RPBE on r²SCAN geometries gives dissolved Au in Nb4N3 (#139) (rich limits set by the pure elements or spontaneous vacancies, ignoring other compounds) (remark: not checked against measurements) an equilibrium activation energy of diffusion as an interstitial, from its most stable site (Nb-rich) of 4.98 eV and an equilibrium activation energy of diffusion as an interstitial, from its most stable site (N-rich) of 6.35 eV.
r²SCAN+rVV10 predicts that the etch reaction MnCl2(s) + 2 CH3COOH(g) → Mn(CH3COO)2(g) + 2 HCl(g) of MnCl2 in its bulk form (R-3m) has an overall reaction energy per atom removed of 2.61 eV.
rev-vdW-DF2 predicts that Ti(CH3)Cl3 adsorbed on the Si-terminated (111) face of C54-type TiSi2 after preadsorption of 17.6 H atoms per nm² (1.36 nm² cell) (remark: the surface itself rearranges; the layer rearranges into a higher form than its reference, and a lower one may exist; it may split as it lands; the layer has a lower arrangement that the search missed; the search may have missed a lower arrangement of the layer; may include a further rebuilding of the surface) has a shortest bond from adsorbate Ti to surface Si of 2.47 Å, a shortest bond from adsorbate Ti to surface Ti of 3.05 Å, a shortest bond from adsorbate C to surface Si of 1.97 Å, a shortest bond from adsorbate Cl to surface Ti of 2.48 Å, a Ti-C bond length within the adsorbate of 2.51 Å and a longest C-H bond length within the adsorbate of 1.11 Å.
ωB97X-D3(BJ) predicts that the reactant complex of the gas-phase ligand exchange RuCl2(CO)3 + Al(CH3)3 → Ru(CH3)Cl(CO)3 + Al(CH3)2Cl (singlet) has an entropy at 298 K and 1 bar relative to the separated reactants of -176.2 J/(mol K) and a total Hirshfeld charge on the first reactant's atoms of 0.33 e.
HSE06 on r²SCAN geometries gives a Ga atom (bonded to 4 O; 3.06 Å from the defect) at an O vacancy holding two H (charge 0; as two H on metals; the missing O was bonded to 1 In, 2 Ga and 1 Zn; nearest metals Ga at 2.0 Å, Ga at 2.2 Å, In at 2.3 Å, Zn at 2.8 Å and Ga at 3.4 Å) in a-In–Ga–Zn–O with cation ratio In:Ga:Zn = 2:3:1 (remark: such values missed their lab check; a learned potential made the glass) a quadrupole coupling C_Q of ⁷¹Ga of -14.7 MHz.
r²SCAN+rVV10 gives the reaction O-H* + O-Al(NMe2)2* → (O)2Al(NMe2)* + HNMe2 (later ligand exchange; following O-H* + Al(NMe2)3 → O-Al(NMe2)2* + HNMe2; the grafted Al is bonded to one O and one OH of the surface) on OH-functionalized amorphous SiO2 (4.1 groups/nm²) (1.45 nm² cell) (remark: one patch of a glass that a learned potential made) a calculated gap of the thin slab with its surface states (before the step) of 3.55 eV and a calculated gap of the thin slab with its surface states (at the transition state) of 5.31 eV.
HSE06 ΔSCF gives an O atom (bonded to 1 Ga at 1.89 Å, 2 Zn at 2.00 to 2.02 Å and 1 Hf at 2.32 Å; 2.8 Å from the defect's centre; 0.6 Å into the amorphous InGaZn4O7 from the interface) at an O vacancy with 2 N in place of 2 O beside it (charge 0; 1.1 Å into the amorphous InGaZn4O7 from the interface) in a stack of amorphous InGaZn4O7 capped with amorphous HfO2 (remark: atoms' shifts narrowly missed their lab check; one small model of the interface; includes a wider rearrangement of the stack) a core-level O 1s binding-energy shift (relative to the same atom without the defect) of -0.88 eV.
binary-encounter-Bethe (BEB) theory on G0W0 levels//ωB97X-D3(BJ) gives gaseous Rh(CO)(N2) (name: carbonyl(dinitrogen)rhodium) (remark: not checked against measurements) a peak total electron-impact ionization cross section of 13.0 Å² and an electron energy at the peak of the ionization cross section of 82 eV.
r²SCAN+rVV10 on rescaled rev-vdW-DF2 geometries gives the Si-terminated hexagonal MoSi2(10-11) surface with one Si atom 4.5 Å below it replaced by Pd (remark: the same calculation in rev-vdW-DF2 missed its lab check on pure metals) a substitution energy (Pd taken from solid Pd, Si returned to solid Si) of 1.53 eV.
hybrid DFT (HSE06) predicts that a sulfur dopant on an oxygen site complexed with a sulfur dopant on an oxygen site (S(O)–S(O)) in baddeleyite-type HfO2 (in its lowest form at each charge) (remark: not checked against measurements) has a relaxation volume (charge -1, Fermi level at the valence band top) of 11.0 Å³ and a relaxation volume (charge -1, Fermi level at the conduction band bottom) of 11.0 Å³.
DD-PBE0 on HSE06 geometries gives a platinum dopant on a silicon site (Pt(Si)) in 3C-SiC (3C polytype, charge -1, spin 3/2, about Td symmetry, nucleus: C with 4 Si at 1.88 to 1.89 Å, 5.66 Å from the atom with the most spin, mean of 4 alike) an isotropic ¹³C hyperfine coupling a of 1.45 MHz, an axial ¹³C hyperfine coupling b (A∥ = a + 2b) of 0.06 MHz and a net spin on the atom (in its Voronoi cell) of 0.002 electrons.
harmonic transition-state theory on r²SCAN+rVV10//rev-vdW-DF2 predicts that the reaction SiH3CH3* → SiH2CH3* + H* on Ru/Si-terminated CsCl-type RuSi(110) with 6.2 CO per nm² preadsorbed (0.97 nm² cell) (remark: the same calculation in rev-vdW-DF2 missed its lab check on clean surfaces' barriers; it may split as it lands) has a log10 of the forward rate constant in s⁻¹ (200 °C) of 5.9, a log10 of the forward rate constant in s⁻¹ (300 °C) of 7.1 and a log10 of the forward rate constant in s⁻¹ (400 °C) of 8.0.
DFT (r2SCAN) predicts that an O atom (bonded to 4 In at 2.10 to 2.29 Å) in indium zinc oxide (amorphous, 5 In per 1 Zn) (defect-free, quenched sample 6) (remark: such values missed their lab check; a learned potential made the glass) has a quadrupole coupling C_Q of ¹⁷O of 1.92 MHz and a field-gradient asymmetry η of 0.79.
r²SCAN+rVV10 predicts that the reaction La-O + HCl → La-Cl + H-O of one molecule with one La-O bond in a-La2Si2O7 (at one 2.16 Å bond picked for a low product, with the attacked La bonded to 6 O, and the leaving O to 3 La at angles of 127° and 138° to the bond) (remark: a learned potential made the glass; other bonds change too; the molecule falls apart with no barrier; the attacked bond doesn't fully break) has a zero-point correction to the reaction energy (from the free gas and the empty glass) of 0.15 eV.
transition-state theory on HSE06-D3(BJ)//r²SCAN+rVV10 gives the etch step (*N)2(*NH)SiF + HCl(g) → (*N)(*NH)SiClF + *NH (HCl breaking the Si-N back bond (to *N)) on β-phase Si3N4(0001) with mixed surface termination, 6.0 NH2 plus 6.0 NH per nm² (1.50 nm² cell) (remark: r2SCAN+rVV10 missed its lab check on barriers; a higher saddle may lie on the way; the saddle covers only a later part of the step) a log10 of the rate of crossing the barrier in s⁻¹ (from the gas at 1 Torr, per free site, 250 °C) of -14.0, a log10 of the rate of crossing the barrier in s⁻¹ (from the gas at 1 Torr, per free site, 600 °C) of -7.4, a log10 of the rate constant of crossing the barrier in s⁻¹ (from the adsorbed state, 25 °C) of -32.6, a log10 of the rate constant of crossing the barrier in s⁻¹ (from the adsorbed state, 250 °C) of -13.0 and a log10 of the rate constant of crossing the barrier in s⁻¹ (from the adsorbed state, 600 °C) of -2.5.
r²SCAN+rVV10 gives an MFM capacitor at 0 V (ferroelectric: tetragonal P4mm KNbO3 (001), both electrodes: Pt (001)) (16 cation planes thick, ending in NbO2 below and KO above, fcc Pt strained to fit the film, abrupt single-domain model, polarized toward the top interface) (remark: the same calculation in HSE06 missed its lab check; a band edge is near the Fermi level in r2SCAN+rVV10, so carriers may spill into the film) an electron barrier (interface that the polarization points away from) of 0.06 eV, an electron barrier (interface that the polarization points toward) of 0.05 eV, a hole barrier (interface that the polarization points away from) of 1.92 eV and a hole barrier (interface that the polarization points toward) of 1.93 eV.
DFT (r2SCAN) gives an O atom (bonded to 1 In, 1 Ga and 2 Zn; 3.28 Å from the defect) at an O vacancy (charge 0; the missing O was bonded to 2 In and 2 Zn; nearest metals In at 1.6 Å, In at 1.8 Å, Zn at 2.3 Å, Zn at 2.5 Å and Zn at 3.2 Å) in amorphous In-Ga-Zn oxide (In:Ga:Zn = 3:1:1) (remark: not checked against measurements; a learned potential made the glass; includes a lasting rearrangement of the glass; with the core hole its sign may differ) an initial-state O 1s binding-energy shift (relative to its element's mean in the defect-free film) of 0.59 eV and an initial-state O 1s binding-energy shift (relative to the same atom without the defect) of 0.20 eV.
hybrid DFT (HSE06) predicts that an O vacancy near the interface of HfO2/SiO2 on Si(001) (model 2) (3.1 Å into the amorphous HfO2 from interface 3, the second interface of SiO2 with HfO2, at a site bonded to 3 Hf, Fermi level at the VBM of Si, against O2 molecules) (remark: one site in one model; not checked against measurements) has a formation energy (charge 0) of 5.89 eV.
HISS predicts that Sc on Hf's site next to a vacancy of O in HfZrO4 (Pc) (on the O site with 2 Hf + 1 Zr neighbours at a mean 2.11 Å, net spin 0 μB at charge +1 and 1 μB at charge 0) (remark: this method missed its lab check) has a transition level above valence band (+1/0) of 4.72 eV and a transition level below conduction band (+1/0) of 1.77 eV.
RPBE//r²SCAN+rVV10 gives the reaction N-H* + Ti(OiPr)4 → N-Ti(OiPr)3* + iPrOH (first ligand exchange) on TiN(111) surface with every next-layer N site occupied by NH (0.93 nm² cell) (remark: not checked against measurements) an adsorption energy before reaction (negative if bound) of 0.63 eV, a reaction energy (from the separated reactants to the separated products) of 1.60 eV, a reaction energy (from the separated reactants to the separated products, at the best site found) of 0.80 eV, a reaction energy (from the separated reactants to the adsorbed products, before desorption) of 2.65 eV and a desorption energy of the gaseous product of -1.05 eV.
transition-state theory on r²SCAN+rVV10 predicts that one Kr atom in a-ZrSiO4 (at one cell's bottleneck, in a ring of 2 Zr, 4 Si and 6 O atoms, centred 1.66 Å from the nearest atom of the undisturbed glass, closest contact Kr to O 2.57 Å) (remark: not checked against measurements; a learned potential made the glass; bonds of the glass change; uncertain by an order of magnitude or more; a real film may be far more permeable) has a log10 of the permeability in mol/(m s Pa) (that cell's, dilute gas, 25 °C) of -87.0, a log10 of the permeability in mol/(m s Pa) (that cell's, dilute gas, 200 °C) of -60.1, a log10 of the permeability in mol/(m s Pa) (that cell's, dilute gas, 400 °C) of -46.5 and a log10 of the permeability in mol/(m s Pa) (that cell's, dilute gas, 900 °C) of -32.7.
HSE06+rVV10 on r²SCAN+rVV10 geometries predicts that one rhenium atom on an unsupported 1H-phase WSe2 monolayer with one selenium vacancy on the upper side (remark: the same calculation in r2SCAN+rVV10 missed its lab check) has a binding energy (at its deepest site, against the free atom, positive if bound) of 4.83 eV, an energy relative to the free atom (at the transition state for passing through) of -2.33 eV, an energy relative to an adatom on the pristine sheet (at its deepest site) of -4.28 eV and an energy relative to an adatom on the pristine sheet (at the transition state for passing through) of -1.78 eV.
HISS predicts that V_O defect in the interface region of a-HfO2 on a-Al2O3 (5.0 Å into the amorphous Al2O3 from interface 1, at a site bonded to 3 Al) (remark: one site in one model; includes a wider rearrangement of the stack; a lower state of another sort isn't counted; not converged with the cell's size; an unsure charge correction; a lower structure may be missing; the same calculation in HSE06 missed its lab check) has an effective correlation energy U (charge +1) of -0.54 eV.
DFT (r2SCAN) gives a Zn atom (bonded to 4 O at 1.88 to 2.04 Å) in a-In–Ga–Zn–O with cation ratio In:Ga:Zn = 1:1:4 (defect-free, quenched sample 5) (remark: such values missed their lab check; a learned potential made the glass) a quadrupole coupling C_Q of ⁶⁷Zn of -25.5 MHz and a field-gradient asymmetry η of 0.60.